Simulation summary

With DFT-PBEsol, we obtain for Pt3Al (Cmmm) a near-Fermi-level density of states (DOS, window half-width ≈ 0.2 eV) of 0.501 states/eV per atom and an average Fermi velocity of 4.566 10⁵ m/s.
Calculations on Ta5CN4 (R-3m) with LDA (VWN) yield a near-Fermi-level density of states (DOS, window half-width ≈ 0.2 eV) of 0.360 states/eV per atom.
With DFT (r2SCAN), we obtain for RbBi2 (Fd-3m) (remark: doubtful: the k-mesh, or the interpolation on it, may be too coarse) a near-Fermi-level density of states (DOS, window half-width ≈ 0.2 eV) of 0.292 states/eV per atom.
With DFT (r2SCAN), we obtain for Fe2Ir4Pt3 (C2/m) (remark: not the ground state) a near-Fermi-level density of states (DOS, window half-width ≈ 0.2 eV) of 0.947 states/eV per atom, a spin polarization near the Fermi level of 3.96 % and a largest atomic spin magnetic moment of 3.200 μ_B.
With DFT (LDA), we obtain for C11b MoGe2 ([110] axis strained by +1.6%, remaining dimensions unchanged) a near-Fermi-level density of states (DOS, window half-width ≈ 0.2 eV) of 0.251 states/eV per atom and an average Fermi velocity of 3.767 10⁵ m/s.
Calculations on D022 Pd3In with DFT (r2SCAN) yield a near-Fermi-level density of states (DOS, window half-width ≈ 0.2 eV) of 0.370 states/eV per atom, an average Fermi velocity of 7.056 10⁵ m/s, a Hill-averaged shear modulus GH of 47.88 GPa, a Hill Young's modulus EH of 130.7 GPa, an elastic constant C11 of 208.1 GPa and an elastic constant C12 of 121.8 GPa.
With DFT-PBEsol, we obtain for BaLaTi2O6 (P4/mmm) a near-Fermi-level density of states (DOS, window half-width ≈ 0.2 eV) of 0.257 states/eV per atom.
With DFT-PBEsol, we obtain for InAuAs2 (C2/m) ((001) plane strained biaxially by +1.6%) a near-Fermi-level density of states (DOS, window half-width ≈ 0.2 eV) of 0.249 states/eV per atom, an average Fermi velocity of 8.959 10⁵ m/s, an E(ε) − E(0) of 3.976 meV per atom and an average of the two in-plane principal stresses (tension taken as positive) of 1.893 GPa.
With DFT-PBEsol, we obtain for HfTi2Cr2N5 (R3m) a near-Fermi-level density of states (DOS, window half-width ≈ 0.2 eV) of 0.362 states/eV per atom, a spin polarization near the Fermi level of -14.53 % and a largest atomic spin magnetic moment of 1.986 μ_B.
Calculations on TiNi3Au2 (Cmmm) with r2SCAN+rVV10 yield a near-Fermi-level density of states (DOS, window half-width ≈ 0.2 eV) of 0.517 states/eV per atom.
Calculations on TiTaGe (P4/nmm) (cell parameters taken from HfTaGe) with rSCAN yield a near-Fermi-level density of states (DOS, window half-width ≈ 0.2 eV) of 0.557 states/eV per atom.
Calculations on cubic perovskite BaNbO3 (Pm-3m) (at 12 GPa) with DFT-PBEsol yield a near-Fermi-level density of states (DOS, window half-width ≈ 0.2 eV) of 0.226 states/eV per atom.
Calculations on NiCo4Ge2 (R-3m) with DFT-PBEsol yield a near-Fermi-level density of states (DOS, window half-width ≈ 0.2 eV) of 1.033 states/eV per atom, a spin polarization near the Fermi level of -30.14 % and a largest atomic spin magnetic moment of 0.588 μ_B.
Calculations on Ca2MgNi4Al3 (P-4m2) with DFT (r2SCAN) yield a near-Fermi-level density of states (DOS, window half-width ≈ 0.2 eV) of 0.509 states/eV per atom.
With hybrid DFT (HSE06), we obtain for YGaSnSi (P4/mmm) a near-Fermi-level density of states (DOS, window half-width ≈ 0.2 eV) of 0.298 states/eV per atom.
Calculations on TaNi7 (P-6m2) with DFT (r2SCAN) yield a near-Fermi-level density of states (DOS, window half-width ≈ 0.2 eV) of 1.374 states/eV per atom, a Hill-averaged shear modulus GH of 85.36 GPa, a Hill Young's modulus EH of 228.2 GPa, an elastic constant C11 of 358.6 GPa, an elastic constant C12 of 186.6 GPa and an elastic constant C13 of 148.9 GPa.
Calculations on Zn2BiI (P4/mmm) with DFT-PBEsol yield a near-Fermi-level density of states (DOS, window half-width ≈ 0.2 eV) of 0.326 states/eV per atom, an average Fermi velocity of 8.929 10⁵ m/s, an elastic constant C11 of 46.71 GPa, an elastic constant C12 of 73.62 GPa, an elastic constant C13 of 21.52 GPa and an elastic constant C33 of 102.3 GPa.
With DFT-PBEsol, we obtain for Hf2WAl2Ga (C2/m) a near-Fermi-level density of states (DOS, window half-width ≈ 0.2 eV) of 0.621 states/eV per atom.
Calculations on CaAg2Ga3 (P6/mmm) (cell parameters taken from SrAg2Ga3) with AM05 yield a near-Fermi-level density of states (DOS, window half-width ≈ 0.2 eV) of 0.304 states/eV per atom.
With hybrid DFT (HSE06), we obtain for LuGa2Al2 (I4/mmm) ((001) plane strained biaxially by +1%) a near-Fermi-level density of states (DOS, window half-width ≈ 0.2 eV) of 0.308 states/eV per atom.
With DFT (LDA), we obtain for CaFe2Si2 (I4/mmm) (uniaxially strained by -3% along [001]) a near-Fermi-level density of states (DOS, window half-width ≈ 0.2 eV) of 0.734 states/eV per atom, a largest atomic spin magnetic moment of 0.000 μ_B, an E(ε) − E(0) of 4.309 meV per atom and an applied uniaxial stress (σ > 0 for tension) of -3.664 GPa.
Calculations on V6CrRu (Cmmm) (P = 20 GPa) with BEEF-vdW yield a near-Fermi-level density of states (DOS, window half-width ≈ 0.2 eV) of 0.950 states/eV per atom.
With BLYP, we obtain for SrMg5 (P6/mmm) a near-Fermi-level density of states (DOS, window half-width ≈ 0.2 eV) of 0.561 states/eV per atom.
With DFT-PBEsol, we obtain for ordered Nb2W2.5Mo0.5 (P4/mmm) ([100] axis strained by -2.4%, remaining dimensions unchanged) a near-Fermi-level density of states (DOS, window half-width ≈ 0.2 eV) of 0.487 states/eV per atom, an E(ε) − E(0) of 14.67 meV per atom and an applied uniaxial stress (σ > 0 for tension) of -11.63 GPa.